DFT results

According to r²SCAN+rVV10, the reaction Si-O + HF → Si-F + H-O of one molecule with one Si-O bond in amorphous SiO₂ (densified) (attack on Si bonded to 4 O, cleaving one typical 1.62 Å bond to O that bridges 2 Si at 139°) (remark: the glass is a bond-switching model; rough, as the saddle's unstable mode wasn't resolved; the attacked bond doesn't fully break) has a zero-point energy (ZPE) contribution to the transition state energy, referenced to the isolated molecule and the empty glass of 0.04 eV.

At the r²SCAN+rVV10 level, the reaction Si-O + H2 → Si-H + H-O of one molecule with one Si-O bond in Si₂N₂O with an amorphous structure (single typical site: bond length 1.6 Å, Si under attack with 3 O and 1 N neighbors, departing O with 2 Si neighbors and a bond angle of 145°) (remark: a learned potential made the glass; other bonds change too; the attacked bond doesn't fully break) shows a zero-point energy (ZPE) contribution to the transition state energy, referenced to the isolated molecule and the empty glass of 0.16 eV.

According to r²SCAN+rVV10, the reaction Si-H + NH3 → Si-NH2 + H2 of one molecule with one Si-H bond in hydrogenated amorphous silicon carbonitride (SiCN:H) with 39% H (modelled as Si36N22C28H54) (at one 1.5 Å bond picked for a low transition state, with the attacked Si bonded to 2 H, 1 N and 1 C, and the leaving H to 1 Si) (remark: the glass is a bond-switching model; the highest of 2 saddles) has a zero-point energy (ZPE) contribution to the transition state energy, referenced to the isolated molecule and the empty glass of 0.05 eV.